Calculated properties

CaAl2S4 in I422 by MACE-MPA-0 (machine-learned potential) -> shear modulus (Hill average) 16.83 GPa, Young's modulus (Hill average) 44.19 GPa, elastic constant C11 44.99 GPa, elastic constant C12 39.38 GPa, elastic constant C13 18.68 GPa, elastic constant C33 124.9 GPa
MnRuLaSi2 in F222 by MACE-MPA-0 (machine-learned potential) -> shear modulus (Hill average) 56.02 GPa, Young's modulus (Hill average) 142.6 GPa, highest zone-centre vibration of the computed cell 319.6 cm⁻¹, energy relative to the I-4m2 order 5.609 meV/atom, Poisson's ratio (Hill average) 0.273, longitudinal speed of sound in a polycrystal 5.239 km/s